Calculated properties

Pb2MgSbBi (space group Cmc21), using the Ca2MgSbBi cell parameters by MACE-MPA-0 (machine-learned potential) -> bulk modulus 33 GPa
AgAu3Bi4O8 (space group Imm2) by MACE-MPA-0 (machine-learned potential) -> bulk modulus 50 GPa
Cd3Zn3SeTe5 (space group P3m1) by PET-MAD-S 1.6 (machine-learned potential) -> bulk modulus 43 GPa
Na9NTe3 (space group Pm-3m) by PBEsol+D3(BJ) -> bulk modulus 27 GPa
Ca2YSe3 (space group P-3m1) by PBEsol -> bulk modulus 62 GPa
MgAl2P2 (space group P63/mmc) by r²SCAN -> bulk modulus 78 GPa
ZrRuCoGa (space group F-43m) by r²SCAN -> bulk modulus 197 GPa
Ni5Si (space group P-62m) by MACE-MPA-0 (machine-learned potential) -> bulk modulus 196 GPa
Na3LaCl6 (space group R3) by PET-OMat-S (machine-learned potential) -> bulk modulus 19 GPa
Mg3Zn3Se5Te (space group P3m1) by PBEsol -> bulk modulus 53 GPa
LiCuGa2Se2S2 (space group C2) by PET-OMAD-S+D3(BJ) (machine-learned potential) -> bulk modulus 62 GPa
Rh3VAs4 (space group Pm) by PBEsol -> bulk modulus 173 GPa